First-principles data

[strained cells' stresses (r2SCAN+rVV10)] Pt4Ge3SiTe4 in R3, temperature: 300, bands: hse06, carriers: holes, doping: 19: longitudinal elastic constant supplied to AMSET = 233 GPa
[strained cells' stresses (r2SCAN+rVV10)] cadmium telluride (CdTe3) in Cc, temperature: 600, bands: hse06, carriers: holes, doping: 19: longitudinal elastic constant supplied to AMSET = 45 GPa
[strained cells' stresses (r2SCAN+rVV10)] alpha-TiNBr in Pmmn, temperature: 300, bands: hse06, carriers: electrons, doping: 19: longitudinal elastic constant supplied to AMSET = 96 GPa
[strained cells' stresses (r2SCAN+rVV10)] AuAsTe in C2/c, temperature: 600, bands: hse06, carriers: holes, doping: 19: longitudinal elastic constant supplied to AMSET = 66 GPa
[strained cells' stresses (r2SCAN)] antiperovskite BiSr3N, temperature: 900, bands: hse06, carriers: holes, doping: 19: longitudinal elastic constant supplied to AMSET = 101 GPa
[strained cells' stresses (r2SCAN+rVV10)] KSb2Se4 in P-1: longitudinal elastic constant supplied to AMSET = 33 GPa
[strained cells' stresses (r2SCAN+rVV10)] intermetallic La3Au3Bi4 in I-43d, temperature: 300, bands: hse06, carriers: holes, doping: 19: longitudinal elastic constant supplied to AMSET = 126 GPa
[strained cells' stresses (r2SCAN+U)] thallium copper oxide (TlCuO) in I-4m2, temperature: 600, bands: hse06, carriers: electrons, doping: 19: longitudinal elastic constant supplied to AMSET = 45 GPa
[strained cells' stresses (r2SCAN)] sodium silver antimonide (NaAgSb2) in P212121: longitudinal elastic constant supplied to AMSET = 65 GPa
[strained cells' stresses (r2SCAN+rVV10)] MgAg2GeTe4 in I-4, temperature: 900, bands: hse06, carriers: electrons, doping: 19: longitudinal elastic constant supplied to AMSET = 62 GPa
[strained cells' stresses (r2SCAN)] In4S3 in Pnma, temperature: 900, bands: hse06, carriers: holes, doping: 19: longitudinal elastic constant supplied to AMSET = 38 GPa
[strained cells' stresses (r2SCAN)] ScGeSbTe4 in Pnma, temperature: 900, bands: hse06, carriers: holes, doping: 19: longitudinal elastic constant supplied to AMSET = 35 GPa
[strained cells' stresses (r2SCAN)] copper cadmium zinc oxide (Cu4CdZnO8) in I-4, temperature: 900, bands: hse06, carriers: electrons, doping: 19: longitudinal elastic constant supplied to AMSET = 227 GPa
[strained cells' stresses (r2SCAN+rVV10)] Na2MgSi in P63/mmc, temperature: 600, bands: hse06, carriers: holes, doping: 19: longitudinal elastic constant supplied to AMSET = 66 GPa
[strained cells' stresses (r2SCAN+rVV10)] W3Te4Se2 in C2/c, temperature: 900, bands: hse06, carriers: electrons, doping: 19: longitudinal elastic constant supplied to AMSET = 84 GPa
[strained cells' stresses (r2SCAN)] alpha-RuP4 in P21/c, temperature: 600, bands: hse06, carriers: holes, doping: 19: longitudinal elastic constant supplied to AMSET = 311 GPa